Computed values

DD-RSH-CAM predicts that a neutral Mg vacancy (V(Mg)) in KLiMgO₂ (C2/m) (30-site supercell) has a cell spin magnetic moment of 2 Bohr magnetons and a maximum site-projected spin moment of 0.769 Bohr magnetons.

SG4 gives a Pt-on-Au substitution (Pt(Au)) in AuCu₂In (I4̄m2) (1 of 9 replaced) (remark: doubtful: it includes the strain energy of another functional's geometry) a ΔE_sub of -0.55 eV.

rVV10 gives neutral antisite Sb on the Ga sublattice (Sb(Ga)) (next to 2 As and 2 Sb) in In₂Ga₂As₃Sb (Pmm2) (32-atom supercell, referenced to the pure elements) (remark: doubtful: it includes the strain energy of another functional's geometry) a defect formation enthalpy ΔHf of 1.76 eV.

HSE06 gives V₂MoRu₃ (P4/mmm) a DOS within ~0.4 eV of EF of 0.789 states/eV per atom.

N12 gives a neutral B interstitial (Bᵢ) in Hf₅In₃ (Cmmm) (32-site supercell) a DOS within ~0.4 eV of EF of 0.790 states/eV per atom.

LAK predicts that BaPbNb2O6 (P4/mmm) has a DOS within ~0.4 eV of EF of 0.303 states/eV per atom.

r²SCAN predicts that LaPt2SnP (P4/nmm) has a heat of formation of -1.07 eV atom⁻¹.

HSE06 gives MgCu₆Zn₆ (101̄1) (P6/mmm) (slab thickness = 11.4 Å) (remark: doubtful) a DOS within ~0.2 eV of EF of 0.269 states/eV per atom.

PBEsol gives an As-on-S substitution (As(S)) in Be₃ZnS₂Se₂ (Cmm2) (1 of 8 replaced) (remark: doubtful: the moment doesn't fit the electron count, so bands are partly filled on this k-mesh) a cell spin magnetic moment of 0.630 Bohr magnetons and a maximum site-projected spin moment of 0.138 Bohr magnetons.

MACE-MPA-0 (machine-learned potential) predicts that an Ag-on-Mg substitution (Ag(Mg)) in ScGaMgO₄ (R3m) (1 of 4 replaced) has a ΔE_sub of 5.98 eV.

PBEsol predicts that the (010) surface of PdZn5 (Cmmm) (11.5 Å film) (remark: doubtful) has a DOS within ~0.2 eV of EF of 0.265 states/eV per atom.

LDA predicts that CoNi₆Ge₄ (P3m1) has a DOS within ~0.4 eV of EF of 0.565 states/eV per atom.